Computed values

Ga$_4$CdAs$_4$Se in R3m | r2SCAN meta-GGA | arsenic 4s band centre (filled states only, valence band top at zero): -10.89 eV | arsenic 4p occupation number per atom: 3.7 | arsenic 4p band centre (filled states only, valence band top at zero): -2.88 eV | selenium 4p occupation number per atom: 5.0 | selenium 4p band centre (filled states only, valence band top at zero): -2.84 eV
Rh$_6$HfSiP$_3$ in P-6 | r2SCAN meta-GGA | ħω_p: 2.13 eV | RMS Fermi velocity: 3.05 ×10⁵ m/s | ρ$_0$ × λ: 34.1 ×10⁻¹⁶ Ω m² | lowest Drude plasma frequency: 1.58 eV | maximum plasma energy ħω_p: 2.93 eV | electrical resistivity times electron mean free path (ρ·λ) for transport along the best axis: 18.9 ×10⁻¹⁶ Ω m²
La$_8$As$_3$TeSe$_4$ in R-3m | r²SCAN+rVV10 | absorption cross section per unit volume of a small sphere in water from 400 to 700 nm: 10 μm²/μm³ | absorption cross section per unit volume of a small sphere in water from 700 to 1350 nm: 25 μm²/μm³
CoSiO3 in Pbca | r²SCAN+U | largest local spin moment inside an integration sphere: 2.63 μB | E(best non-AM order) − E(best AM order): -0.9 meV per magnetic atom
Pt$_6$Ca$_2$GeP in Pmmn | r2SCAN meta-GGA | average Bader volume of Ca: 13.3 Å^3 | average Bader volume of Pt: 22.6 Å^3 | average Bader volume of Ge: 14.8 Å^3 | average Bader volume of P: 13.0 Å^3
Cr4InAlC2 in P-6m2 | r2SCAN meta-GGA | average interband ε₂ between 800 and 2500 nm: 32
KGdCoO3 in Cmcm | r²SCAN+U | shortest Co–O bond length: 1.91 angstrom | shortest Gd–O bond length: 2.31 angstrom | shortest K–O bond length: 2.86 angstrom
AuMn$_4$Ti$_5$ in P4/mmm | r2SCAN meta-GGA | average interband ε₂ between 800 and 2500 nm: 40
Sn$_2$NiBa$_3$O$_9$ in P-3m1 | r²SCAN+U | ρ × λ (worst axis): 48.2 ×10⁻¹⁶ Ω m² | spin polarization of the current: 100 %
Be$_{22}$Re in Fd-3m | r2SCAN meta-GGA | mean atomic volume: 8 Å³ per atom
YZrS in P4/nmm | r2SCAN meta-GGA | elastic stiffness C11: 132 GPa | elastic stiffness C12: 91.7 GPa | elastic stiffness C13: 40.3 GPa | elastic stiffness C33: 186 GPa | elastic stiffness C44: 51.3 GPa | elastic stiffness C66: 80.3 GPa
VCe$_2$RaO$_5$ in Immm | r²SCAN+U shifted to the HSE06 gap | static refractive index n(0): 2.38 | electronic contribution to the dielectric constant: 5.65 | refractive index at 589 nm: 2.54 | birefringence in the long-wavelength limit: 0.292 | birefringence (λ = 589 nm): 0.491 | energy at which direct absorption first reaches 1 per micrometre: 1.29 eV
SnThS in P4/nmm | HSE06 hybrid DFT | theoretical band gap: 0.0 eV
Sc4Ti2Si3C3 in C2/c | r2SCAN meta-GGA | partial DOS of Sc 3d states at E$_F$ per eV and Sc atom: 0.75 | partial DOS of Ti 3d states at E$_F$ per eV and Ti atom: 0.84 | partial DOS of Si 3p states at E$_F$ per eV and Si atom: 0.32 | partial DOS of C 2p states at E$_F$ per eV and C atom: 0.059
La$_4$CAs in C2/c | r2SCAN meta-GGA | average Bader charge of La: 0.98 e | average Bader charge of C: -2.02 e | average Bader charge of As: -1.89 e
Nb$_4$Ta$_5$Hf in P4/mmm | r2SCAN meta-GGA | average Bader volume of Hf: 16.9 Å^3 | average Bader volume of Ta: 19.7 Å^3 | average Bader volume of Nb: 17.2 Å^3
Cr$_2$O$_3$ in Pbcn | r²SCAN+U | largest local spin moment inside an integration sphere: 2.38 μB | E(best non-AM order) − E(best AM order): -14 meV per magnetic atom [measured: Cr2O3 (corundum, R-3c): ordered moment = 2.8 μB (for Cr, neutron diffraction)]
YbNbB$_2$O$_6$ in R-3 | r2SCAN meta-GGA | absorption cross section per unit volume of a small sphere in water from 400 to 700 nm: 1.2 μm²/μm³ | absorption cross section per unit volume of a small sphere in water from 700 to 1350 nm: 1.5 μm²/μm³
Y$_2$S$_3$ in Pnma | r²SCAN shifted to the HSE06 gap | RI at 589 nm (along a): 2.89 | real part of the refractive index for E ∥ b at 589 nm: 2.85 | refractive index n in the crystallographic c direction at λ = 589 nm: 2.98 [measured: Y2S3 (P21/m): refractive index = 2.61 (at 589 nm), refractive index = 2.61 (at 589 nm, only one index listed)]
CsKThF6 in P-31c | r2SCAN meta-GGA | cesium 5p occupation number per atom: 6.0 | cesium 5p band centre (filled states only, valence band top at zero): -4.13 eV | potassium 3p occupation number per atom: 6.0 | potassium 3p band centre (filled states only, valence band top at zero): -9.28 eV | thorium 6d occupation number per atom: 1.1 | thorium 6d band centre (filled states only, valence band top at zero): -1.59 eV
BiSn$_3$Ag$_4$Sr$_2$ in P-4m2 | r2SCAN meta-GGA | Re(ε) at 633 nm: -3.9 | Im(ε) at 633 nm: 7.1
PtLaCa$_2$Ba in P4/mmm | r2SCAN meta-GGA | Im ε$_{inter}$ at ħω = 3 eV: 6.7 | Im ε$_{inter}$ at ħω = 5 eV: 3.2
Fe$_2$SbI$_8$ in Cm | r²SCAN+U+rVV10 | average Bader charge of Fe: 1.07 e | average Bader charge of Sb: 1.04 e | average Bader charge of I: -0.40 e
AlZn$_8$Cu$_2$ in C2/m | r2SCAN meta-GGA | Re(ε) at 633 nm: -32 | Im(ε) at 633 nm: 17